Vac<sub>Sb</sub><sup>0</sup> (site 2 of 3) in Ba<sub>2</sub>Sb<sub>3</sub>Sn<sub>2</sub> (P-1) (supercell of 28 atoms) was studied in DFT-PBEsol, where its mean outward relaxation of the nearest neighbours around the defect equals -0.433 Å and its displacement d<sub>max</sub> of the most displaced host atom equals 1.061 Å.
A neutral As vacancy in InAlAsSb (Pmn21) (32-atom cell) was studied in DFT-r2SCAN, where its mean outward relaxation of the nearest neighbours around the defect equals -0.206 Å and its displacement d<sub>max</sub> of the most displaced host atom equals 0.622 Å.